Simulation summary

## yttrium and niobium co-doped ZrO2, monoclinic P21/c polymorph, 6.25% and 6.25% of cation sites respectively, in-plane lattice fixed to the polar phase's (001) plane at -2% biaxial strain, most stable orientation of this phase, one Zr28Y2Nb2O64 special quasirandom structure
r²SCAN+rVV10 results
mean Bader charge of Y: 2.23 e
mean Bader charge of Zr: 2.68 e
mean Bader charge of Nb: 2.88 e
mean Bader charge of O: -1.33 e

## 2H-molybdenum disulphide, Cr interstitial defect
HSE results
remark: a lower state may be missing; this method missed its lab check on levels
zero phonon line (electron capture at charge +2): 1.13 eV
relaxation energy (electron capture at charge +2): 0.07 eV
emission peak if radiative (electron capture at charge +2): 1.06 eV
emission width at 300 K (electron capture at charge +2): 0.14 eV

## aqueous conversion of [TiOCl(H2O)4]⁺ (distorted octahedral, singlet) to [TiCl(OH)2(H2O)3]⁺ (octahedral, singlet), reaction balanced with liquid water
r²SCAN-D4/SMD//B3LYP-D4 with no outer waters results
remark: not checked against measurements
standard Gibbs energy change at 25 °C: -7.2 kJ/mol

## amorphous InGaZnO_x (In/Ga/Zn molar ratio 1/4/1), O atom (bonded to 1 In and 2 Ga; 3.02 Å from the defect) at an O vacancy holding two H (charge 0; as two H on metals; the missing O was bonded to 1 In and 2 Ga; nearest metals Ga at 2.1 Å, Ga at 2.4 Å, In at 2.5 Å, Ga at 2.9 Å and Ga at 3.3 Å)
HSE06 on r²SCAN geometries results
remark: such values missed their lab check; a learned potential made the glass
quadrupole coupling C_Q of ¹⁷O: 6.10 MHz

## 2H-tungsten disulfide in P6_3/mmc, H interstitial defect, chemical potentials referenced to the elemental phases
HSE results
remark: not checked against measurements
formation energy with Fermi level in mid gap: 1.74 eV
most stable charge with Fermi level in mid gap: 1 e
formation energy with Fermi level at valence band top (charge +1): 0.95 eV
formation energy with Fermi level at valence band top (charge 0): 1.95 eV
formation energy with Fermi level at valence band top (charge -1): 3.14 eV

## gaseous SiF2BrI, name: bromodifluoroiodosilane
ωB97X-D3(BJ) results
Hirshfeld charge on the Si atom: 0.42 e
Hirshfeld charge on each F atom: -0.18 e
Hirshfeld charge on the Br atom: -0.05 e
Hirshfeld charge on the I atom: -0.01 e

## gaseous HfOCl2⁺, doublet, cation of: dichlorooxohafnium
ωB97X-D3(BJ) results
Hf-O distance: 1.925 Å
Hf-Cl distance (center to ligand): 2.256 Å
Cl-Hf-Cl angle: 114 degrees
Cl-Hf-O angle: 108 degrees

## α-cristobalite SiO2(101) with 4.9 single silanols per nm², etch step (*O)2TiF2 + HF(g) → (*O)TiF3 + *OH (HF breaking the Ti-O back bond; once the site has reacted with 1 HF; Ti in place of the reacting Si atom; the site also has a dative bond to *OH), 1.63 nm² cell
HSE06-D3(BJ)//r²SCAN+rVV10 with a ωB97M-V cluster correction results
remark: r2SCAN+rVV10 missed its lab check on barriers
activation barrier (from the adsorbed state): 0.64 eV
transition-state energy (relative to the separated reactants): -0.03 eV
reverse barrier (from an intermediate): 0.42 eV

## fluorinated wurtzite ZnO(10-10), with 11.9 F per nm², ligand transfer F* + SiBr4 → Br* + SiFBr3, which hands Br to a top Zn atom (originally bonded to 4 F and 1 O), 1.34 nm² cell
transition-state theory on HSE06-D3(BJ)//r²SCAN+rVV10 results
remark: r2SCAN+rVV10 missed its lab check on barriers; the surface is metastable, as it has a lower form
log10 of the rate of crossing the barrier in s⁻¹ (from the gas at 1 Torr, per free site, 150 °C): 2.3
log10 of the rate of crossing the barrier in s⁻¹ (from the gas at 1 Torr, per free site, 250 °C): 2.0
log10 of the rate of crossing the barrier in s⁻¹ (from the gas at 1 Torr, per free site, 350 °C): 1.7
log10 of the rate constant of crossing the barrier in s⁻¹ (from the adsorbed state, 150 °C): 7.0
log10 of the rate constant of crossing the barrier in s⁻¹ (from the adsorbed state, 250 °C): 8.0
log10 of the rate constant of crossing the barrier in s⁻¹ (from the adsorbed state, 350 °C): 8.7

## AlH2(CH3)* dissociation into AlH2* and CH3* on the Al-terminated θ-CuAl2(001) surface
RPBE//rev-vdW-DF2 results
remark: this method puts whole depositions too far uphill
reaction energy (each species adsorbed separately): 0.27 eV

## alpha-aluminum oxide, P on the O site, charge 0, spin 1/2, about C2 symmetry, nucleus: O with 4 Al at 1.86 to 2.03 Å, 2.73 Å from the atom with the most spin, mean of 2 alike
HSE results
isotropic ¹⁷O hyperfine coupling a: -9.11 MHz
axial ¹⁷O hyperfine coupling b (A∥ = a + 2b): -3.86 MHz
quadrupole coupling eQVzz/h of ¹⁷O: 3.28 MHz
field-gradient asymmetry η: 0.22
net spin on the atom (in its Voronoi cell): 0.025 electrons
net s spin on the atom (in its PAW sphere): 0.001 electrons

## amorphous Si28B6P4O75 (BPSG, 3 B : 2 P : 14 Si), reaction P-O + H2O → P-OH + H-O of one molecule with one P-O bond, at one 1.58 Å bond picked for a low transition state, with the attacked P bonded to 4 O, and the leaving O to 1 P and 1 Si at an angle of 131° to the bond, in the product
r²SCAN+rVV10 results
remark: the glass is a bond-switching model
distance from the attacked P to the leaving O: 3.13 Å
distance from the attacked P to the molecule's O: 1.57 Å
distance from the molecule's O to the transferred H: 4.00 Å
distance from the leaving O to the transferred H: 0.98 Å

## Ruddlesden-Popper Sr4Ti3O10 with 1 Al_Ti + 1 Nb_Ti in a supercell of 2 formula units, lowest arrangement found, stress-free, space group Cmmm, the ideal Ruddlesden-Popper cell's axes a ≤ b
r²SCAN+rVV10 results
remark: this method missed its lab check
soft-mode frequency along a: 138 cm-1
soft-mode frequency along b: 138 cm-1
soft-mode frequency along c: 179 cm-1
soft-mode share of the ionic permittivity along a: 0.33
soft-mode share of the ionic permittivity along b: 0.33
soft-mode share of the ionic permittivity along c: 0.31

## gaseous MgCl(SH), name: chloro(sulfanyl)magnesium
binary-encounter-Bethe (BEB) theory on Hartree-Fock orbitals with an ωB97M-V threshold results
remark: not checked against measurements
peak total electron-impact ionization cross section: 9.94 Å²
electron energy at the peak of the ionization cross section: 60 eV

## zinc-blende SiGe in F-43m, Ni on the Si site, ordered alloy, total magnetic moment 1 μB for q = +1 and 2 μB for q = 0
DD-r²SCAN results
remark: the same atoms are lower as another defect; the spin is unsure; such values missed their lab check
vertical emission energy if radiative (electron capture at charge +1): 0.98 eV
vertical photoionization energy (electron release from charge 0): 1.06 eV
vertical photoionization energy (hole release from charge +1): 0.12 eV

## the reaction CH2C(N)CH2O* → CH2C(N)CHO* + H* on Cu(111)
harmonic transition-state theory on RPBE//rev-vdW-DF2 results
log10 of the forward rate constant in s⁻¹ (200 °C): 4.5
log10 of the forward rate constant in s⁻¹ (300 °C): 6.0
log10 of the forward rate constant in s⁻¹ (400 °C): 7.1
log10 of the backward rate constant in s⁻¹ (300 °C, per site at unit coverages): 1.6

## oxygen atom at a regular site near the amorphous HfO2/amorphous In2O3 interface, 6.5 Å into the amorphous In2O3 from interface 1, total charge +1, reaction: O-H → H on another O, sought towards the channel's middle
r²SCAN + transition-state theory with a kT/h prefactor results
remark: one path at one site in one model; may include a change elsewhere in the stack; the reactants have a lower arrangement; not checked against measurements
log10 of the zero-point-corrected forward rate per second (at 125 °C): 8.4
log10 of the zero-point-corrected forward rate per second (at 400 °C): 10.5

## bare Ru(0001), MoO2Cl2 adsorbed on a full inhibitor layer of 3-hexyne (bound by hexyne → C6H9* + ½ H2; 3.2 per nm²), 1.57 nm² cell, gas at 10 Pa
transition-state theory on r²SCAN+rVV10 results
remark: not checked against measurements; with estimated vibrations
log10 of the equilibrium fractional coverage by the intact molecule, ignoring reactions (400 °C): -8.2

## Σ15 (5-12)[11-2] symmetric tilt grain boundary in diamond-cubic Si
GGA-PBEsol results
remark: from thin grains and few k-points, so it can be tenths of an eV off; may depend on the cell's size
highest occupied level relative to the bulk valence band maximum: -0.10 eV
lowest empty level relative to the bulk conduction band minimum: 0.17 eV

## V_O+H+F near the interface of amorphous HfO2 on amorphous In3GaZn2O8, 0.5 Å into the a-In3GaZn2O8 from interface 1
HSE results
remark: one site in one model; not checked against measurements
binding energy (positive if bound) relative to a free H atom and a free F atom (charge 0 before and after): 7.00 eV
binding energy (positive if bound) relative to a free H atom and a free F atom (Fermi level at the CBM of amorphous In3GaZn2O8): 7.50 eV

## gas-phase dissociative ionization e⁻ + Sb(OMe)2 → Sb(OMe) + OCH3⁺ (rearranged) + 2 e⁻
PBE0-D3(BJ)//ωB97X-D3(BJ) results
remark: not checked against measurements
thermochemical threshold energy at 0 K: 10.06 eV

## coincidence interface of Cu(111) with Ti(0001), commensurate 4:3 supercell, rotated 30°, with Ti strained -0.6%/-0.6%
r²SCAN+rVV10 results
remark: not checked against measurements; an idealized interface
work of cleaving inside the Cu, leaving its interfacial layer attached: 3.50 J/m²

## gas-phase reaction ZnMe2(OMe2) → ZnMe2 + Me2O
r²SCAN-D4//PBE0-D3(BJ) results
remark: not checked against measurements
bond dissociation enthalpy at 298 K: 24.4 kJ/mol

## polar orthorhombic (Pca21) Hf0.5Zr0.5O2, (001) film at -2% biaxial strain, one quasi-random Hf16Zr16O64 cell
r²SCAN+rVV10 results
mean Bader charge of Hf: 2.73 e
mean Bader charge of Zr: 2.69 e
mean Bader charge of O: -1.35 e